Simulation summary

zircon (ZrSiO4), migration of the Ru interstitial, path: the lowest for long-range travel, charge +1 by DFT-PBEsol (remark: a change of spin could lower the barrier; not checked against measurements) -> activation energy for migration 1.29 eV